When Rb2PbCd2Se4 (space group C2/m) is calculated with r²SCAN, the softest optical mode frequency at q = 0 (negative if unstable) is 31.90 cm⁻¹, the ε∞ (isotropic average) is 5.624 and the long-wavelength refractive index n∞ averaged over polarisation directions is 2.371.

When NbGe2 (space group #139) is calculated with HSE06, the elastic stiffness c13 is 84.17 GPa, the elastic stiffness c33 is 334.4 GPa, the elastic stiffness c44 is 160.8 GPa, the νH is 0.198, the vL (polycrystal) is 6.246 km/s and the polycrystalline transverse sound velocity is 3.834 km/s.

We ran GGA-PBEsol on GaSn2CuO4 (space group #12) (uniaxial [001] strain of +3%, laterally clamped) and found that its calculated band gap is 0.87 eV.

We ran M06-SX on FeK2GeTe4 (space group #121) (uniaxially strained by +1% along [001]) (remark: doubtful: the cell isn't fully relaxed) and found that its calculated band gap is 1.23 eV.

When PtIr3Ge4 (space group #123) is calculated with GGA-PBEsol, the bulk elastic modulus is 208 GPa.

When AgNa2AsSe4 (space group #82) is calculated with r²SCAN, the volume per atom is 26.5 Å^3/atom.

When TiLa2BaO6 (space group #12) is calculated with HSE06, the volume per atom is 15.5 Å^3/atom.

We ran EAM (force field) on TiAg3 (space group P63/mmc) and found that its Debye characteristic temperature from elastic data is 246.7 K.

We ran r²SCAN on ordered Sn0.5Ge0.5 (space group #186) (uniaxially strained by -1% along [0001]) and found that its calculated band gap is 0.00 eV.

When WGe5C6 (space group #21) (under 3 GPa) is calculated with r2SCAN+SOC, the volume per atom is 12.2 Å^3/atom.

We ran MACE-MPA-0 (machine-learned potential) on MgTlO6Cl (space group P312) and found that its elastic stiffness c11 is 84.53 GPa, its elastic stiffness c12 is 142.1 GPa, its elastic stiffness c13 is 35.01 GPa, its elastic stiffness c33 is 109.3 GPa and its elastic stiffness c44 is -51.99 GPa.

We ran GFN1-xTB (tight binding) on AgCu7 (space group #225) and found that its vL (polycrystal) is 3.794 km/s, its polycrystalline transverse sound velocity is 1.724 km/s and its Debye characteristic temperature from elastic data is 237.0 K.